{"formula": "Mg3Sn2P4Te", "sg": "P1", "xc": "DFT (r2SCAN)", "m*_e along the lightest axis [m_e]": 0.21, "maximum directional electron effective mass [m_e]": 0.23, "electron effective mass for density of states calculations [m_e]": 0.21, "energy separation to the next conduction band at the CBM [eV]": 1.62, "minimum CB to CB+1 separation ΔE_min around the CBM [eV]": 1.39, "m_h* along the lightest direction [m_e]": 0.34}
{"formula": "AgCl6Cs2Rh", "sg": "Fm-3m", "xc": "r²SCAN+rVV10", "m*_e along the lightest axis [m_e]": 0.47, "maximum directional electron effective mass [m_e]": 0.47, "electron effective mass for density of states calculations [m_e]": 0.98, "energy separation to the next conduction band at the CBM [eV]": 1.87, "minimum CB to CB+1 separation ΔE_min around the CBM [eV]": 1.66, "splitting between the spin-up and spin-down conduction band minima [eV]": 0.00}